Calculated properties

An O atom (bonded to 2 In and 2 Zn; 3.61 Å from the defect) at an O vacancy (charge 0; the missing O was bonded to 3 In; nearest metals In at 1.7 Å, In at 2.3 Å, In at 2.5 Å, In at 3.0 Å and In at 3.2 Å) in indium zinc oxide (amorphous, 2 In per 1 Zn) was studied in r2SCAN (remark: such values missed their lab check; a learned potential made the glass; the structure isn't a minimum in HSE06; the sign means little, as η is near 1), where its electric quadrupole coupling constant C_Q of the O-17 nucleus equals 1.65 MHz and its EFG asymmetry parameter η equals 0.96. interstitial Ga near the interface of amorphous Al2O3 on amorphous InGa3Zn2O8 (2.3 Å into the amorphous InGa3Zn2O8 from interface 1, bonded to 4 O at charge +3, Fermi level at the VBM of amorphous InGa3Zn2O8, against α-Ga) was studied in HISS (remark: one site in one model; includes a wider rearrangement of the stack; not converged with the cell's size; an unsure charge correction; a hybrid's energy for a metal is a doubtful reference; not checked against measurements), where its formation energy (q = +3) equals -11.04 eV. Within HSE06 on r²SCAN geometries, an O atom (bonded to 1 Ga and 2 Zn; 3.29 Å from the defect) at an O vacancy holding two H (charge +2; as one H on metal and a hydroxyl; the missing O was bonded to 1 Ga and 3 Zn; nearest metals Ga at 1.6 Å, Zn at 2.1 Å, Zn at 2.1 Å, Zn at 2.6 Å and In at 3.4 Å) in amorphous 1:3:6 indium-gallium-zinc oxide (remark: such values missed their lab check; a learned potential made the glass) is found to have an electric quadrupole coupling constant C_Q of the O-17 nucleus of 5.24 MHz. An O atom (bonded to 3 In; 3.60 Å from the defect) at an O vacancy (charge 0; the missing O was bonded to 2 In, 1 Ga and 1 Zn; nearest metals In at 1.7 Å, In at 1.9 Å, Zn at 2.6 Å, Ga at 3.2 Å and Ga at 3.3 Å) in amorphous 5:1:3 indium-gallium-zinc oxide was studied in HSE06 on r²SCAN geometries (remark: such values missed their lab check; a learned potential made the glass), where its electric quadrupole coupling constant C_Q of the O-17 nucleus equals 5.37 MHz. interstitial H in amorphous Ga-Zn oxide (Ga:Zn = 1:5) (150-atom sample no. 7) was studied in HSE06 + transition-state theory with r²SCAN prefactors (remark: a learned potential made the glass; the activation energy is too high, to judge by measurements), where its log₁₀ D_eff (cm² s⁻¹) at 200 °C, accounting for trapping in charge state -1, with the Fermi level at the conduction-band minimum equals -15.1. Within r²SCAN-D4 on a saddle from the learned potential OrbMol-v2, the gas-phase abstraction W(CH3)6 + Cl → W(CH2)(CH3)5 + HCl (remark: not checked against measurements; DFT didn't confirm this saddle) is found to have a ΔEel(TS) vs. isolated reactants for the S = 1/2 path of -56.0 kJ/mol. An In atom (bonded to 5 O at 2.06 to 2.24 Å) in indium gallium oxide (amorphous, 2 In per 1 Ga) (defect-free, quenched sample 7) was studied in r²SCAN with semicore states (remark: such values missed their lab check, which had only other elements; a learned potential made the glass), where its ¹¹⁵In quadrupolar coupling constant C_Q equals 254 MHz. An ordered monolayer of the phosphonic acid C4H11O3P (R-PO(OH)2 → RPO3H* + ½ H2, R = butyl) on clean ZrN(100) surface (3.18 molecules per nm², 1 per cell) was studied in rev-vdW-DF2 (remark: this kind of calculation missed its lab check; such changes were mostly too negative), where its change in work function after coating (Δφ) equals 0.21 eV. Within PBEsol, Sb_6 cluster on the bare buckled-dimer Si(100) surface in its p(2×2) cell (lowest form found, unreacted with the surface) (remark: the same calculation in r2SCAN+rVV10 missed its lab check) is found to have an Eb/n relative to isolated gas-phase atoms (positive = bound) of 3.76 eV, a splitting energy into 4-atom + 2-atom adsorbed clusters of -0.37 eV and a splitting energy into 3-atom + 3-atom adsorbed clusters of 1.55 eV. The reaction O(surface) + 2 HF(g) → 2 F(surface) + H2O(g) on fluorinated monoclinic ZrO2(001), with 7.5 bridging F per nm², after replacing 0.9 O per nm² by 2 F each (1.07 nm² cell) was studied in (RPA+rSE)@PBEsol//r²SCAN+rVV10 (remark: not checked against measurements; a rebuilt layer, which a real surface needn't reach; rSE may overbind here), where its mean ΔE_rxn from zero up to this coverage equals -1.95 eV. A C-on-Si substitution complexed with a Ti-on-Si substitution in beta-Si3N4 (net spin 1 μB at charge +1 and 0 μB at charge 0, in a metastable form at charge 0) was studied in HSE06 (remark: such barriers missed their lab check, and real ones can be far lower), where its nonradiative hole capture barrier in the Marcus approximation, charge state 0 before capture equals 0.01 eV. the reaction Co(iPr-dad)2* → Co(CH3CH(CH3)NCHCNCH(CH3)CH3)(iPr-dad)* + H* on Si-terminated CoSi2(111) precovered with 0.7 iPr-dad per nm² (1.49 nm² cell, iPr-dad: 1,4-diisopropyl-1,4-diazabutadiene) was studied in harmonic transition-state theory on optB88-vdW//rev-vdW-DF2 (remark: the same calculation in rev-vdW-DF2 missed its lab check on clean surfaces' barriers; any barrier to entering the layer is left out; may be too fast, as any rise to the separated fragments isn't counted), where its log10(reaction probability per collision from the gas) at 300 °C, site blocking by the layer ignored equals -3.3.